DFT results

Task: estimate the DFT-PBEsol result for NiNbC [P4/nmm, tetragonal].
Answer: average volume per atom 11.2 Å³/atom

Task: estimate the DFT (r2SCAN) result for CaCuZnMnSe4 [R3m].
Answer: ρ_calc 4.77 g cm⁻³, energy relative to the most stable decomposition products 99 meV per atom, cohesion energy 3.58 eV per atom and DOS(E_F) 0.40 per eV per atom

Q: What does r2SCAN+rVV10 give for GaRuMn3Sb5 [Cmmm, orthorhombic]?
A: The magnetic moment per atom is 0.98 μB/atom.

Task: estimate the r2SCAN+DMFT at 600 K with a fixed double counting result for Ni7Co [Im-3m, cubic] (double counting: fixed, bands: r2scan, kelvin: 600).
Answer: minimum of the magnetic-ion character at the VBM and at the CBM (DMFT, 0 if gapless or if the gap is set by a wide band) 0.00 % and mean persistent Co moment (DMFT) 1.26 μB

Task: estimate the hybrid DFT (HSE06) result for Ni2Ge3O12C2 [C2/m, monoclinic].
Answer: calculated band gap 4.33 eV

Task: estimate the DFT (r2SCAN) result for the (111) surface of MnRhIr [P4/mmm].
Answer: surface formation energy 2.47 J/m²

Q: What does hybrid DFT (HSE06) give for NiKO2 [P41212, tetragonal]?
A: The largest site-resolved magnetic moment is 1.92 μB, the saturation magnetisation μ_0M_s is 0.00 T and the lowest energy among non-FM spin configurations, referenced to FM is -189.9 meV per magnetic atom.

Q: What does r2SCAN+rVV10 give for the (205) surface of Cu3ZnTe4 [Cm]?
A: The surface formation energy is 0.49 J/m².